First-principles data

AlNi4Zr2Sb (#164); DFT (r2SCAN); calculated energy band gap: 0.00 eV
EuBF4Cl (#31); DFT (r2SCAN); average volume of europium atoms by Bader partitioning: 18.6 Å³; average volume of boron atoms by Bader partitioning: 1.0 Å³; average volume of chlorine atoms by Bader partitioning: 26.8 Å³; average volume of fluorine atoms by Bader partitioning: 13.4 Å³
CsAgCdBr4 (P21/m); r2SCAN+rVV10; electron effective mass: 0.37 m0
Ba2CuP2O8 (#12); DFT (r2SCAN); rigidity modulus: 26.9 GPa; modulus of elasticity in tension: 71.4 GPa; transverse contraction ratio: 0.32; volumetric mass density: 4.21 g/cm^3; B: 65.7 GPa; universal anisotropic index: 1.6
CoC4O4·6H2O (#14); r2SCAN+U+rVV10 shifted to the HSE06 gap; optical absorption edge at 1 μm⁻¹ (direct transitions only): 3.99 eV; calculated onset energy in excess of the band gap Eg: 0.13 eV; optical absorption edge at 10 μm⁻¹ (direct transitions only): 5.28 eV; coefficient of direct absorption for 589 nm light: 0.00 per μm; ideal solar conversion efficiency of a 0.5 micron thick PV cell without phonon-assisted absorption: 0.0 %
CoZnGeO4 (#63); hybrid DFT (HSE06); calculated minimum direct band gap: 2.84 eV
MnP4O12 (#15); r2SCAN+U; E_f: -2.21 eV/atom
Hf2MnIr (P4/mmm); DFT (r2SCAN); L* (CIELAB colour): 75; CIELAB a*: 1; b*: -5; C*ab: 5
RbCe2SbS8 (Cm); r2SCAN+rVV10; electron effective mass along a: 9.4 m0
Bi2ZnRb2Cs2 (#166); r2SCAN+rVV10 shifted to the HSE06 gap; zero-frequency electronic refractive index: 2.46; high-frequency dielectric constant ε∞: 6.05; n at 589 nm: 3.38; birefringence Δn at long wavelengths: 0.567; Δn at 589 nm: 1.723; optical absorption edge at 1 μm⁻¹ (direct transitions only): 1.72 eV
Ba10Ge7O3 (#187); DFT (r2SCAN); 5p-projected electron count per Ba site in the occupied bands: 5.9; normalized first moment of the occupied Ba 5p projected density of states about EF: -13.76 eV; 4s-projected electron count per Ge site in the occupied bands: 1.6; normalized first moment of the occupied Ge 4s projected density of states about EF: -7.85 eV; 4p-projected electron count per Ge site in the occupied bands: 3.4; normalized first moment of the occupied Ge 4p projected density of states about EF: -1.66 eV
Sn2P2O7 (P-1); r2SCAN+rVV10; rigidity modulus: 15.6 GPa; modulus of elasticity in tension: 36.1 GPa; transverse contraction ratio: 0.16; volumetric mass density: 4.05 g/cm^3; B: 16.4 GPa; universal anisotropic index: 3.4; vs experimental value: Sn2P2O7 (phase not stated): density 4.009 g/cm³ (amorphous powder)